O vacancy in the vicinity of the a-Al2O3/a-ZrO2 interface, 4.2 Å into the amorphous ZrO2 from interface 1, at a site bonded to 3 Zr / TASK (remark: one site in one model; shallow levels aren't counted; a nearby site is lower; a lower state of another sort isn't counted; a lower structure may be missing) / stable charge with the Fermi level at the VBM of amorphous ZrO2: 2 e / stable charge with the Fermi level at the CBM of amorphous ZrO2: -2 e